Simulation summary

Q: What does LDA give for a 2D sheet of NbW3Te2S2Se4 (remark: doubtful: it includes the strain energy of another functional's geometry)?
A: The E_form is -0.6 eV/atom.